DFT results

compound  functional  remark  result
reaction MoHCp(CO)* → MoCp(CO)* + H* on Mo(110)  harmonic transition-state theory on optB88-vdW//rev-vdW-DF2  the same calculation in rev-vdW-DF2 missed its lab check on barriers  log10 of the forward rate constant in s⁻¹ (200 °C) 9.3; log10 of the forward rate constant in s⁻¹ (300 °C) 10.0; log10 of the forward rate constant in s⁻¹ (400 °C) 10.5
surface step N2H4* + F* → NH2NH* + HF* on the (0001) face of ruthenium  harmonic transition-state theory on RPBE//rev-vdW-DF2  a lower minimum lies just before the saddle  log10 of the forward rate constant in s⁻¹ (200 °C, per site at unit coverages) 11.8; log10 of the forward rate constant in s⁻¹ (300 °C, per site at unit coverages) 12.0; log10 of the forward rate constant in s⁻¹ (400 °C, per site at unit coverages) 12.2